Calculated properties

DFT-r2SCAN run on Nb₃V₃B₄ (space group Amm2, no. 38) finished: elastic shear modulus = 192 GPa, E = 460 GPa, negative ratio of transverse to axial strain = 0.20, mass density = 6.98 g/cc, bulk modulus of elasticity = 256 GPa, universal anisotropy = 0.05
DFT-r2SCAN run on CaRhIr₂B₂ (space group Cmmm, no. 65) finished: CIE 1976 lightness = 74, CIELAB a* = -4, b* value = 4, C*ab = 5
r²SCAN+U run on Cu₂VO₃(PO₄) (space group Cm, no. 8) finished: computed minimum direct energy gap = 2.19 eV
DFT-r2SCAN run on Mg₂Cu₅Zn₅ (space group Pmmm, no. 47) finished: absorption cross section per particle volume (C_abs/V) for a small sphere immersed in water, 400 to 700 nm = 20 μm²/μm³, absorption cross section per particle volume (C_abs/V) for a small sphere immersed in water, 700 to 1350 nm = 2.7 μm²/μm³